With DD-r²SCANH with spin-orbit coupling, we obtain for trigonal dilanthanum triselenide (La2Se3) [P-3m1] a difference between the lowest direct and fundamental band gaps (E_dir − E_g) in DD-r2SCANH of 0.04 eV.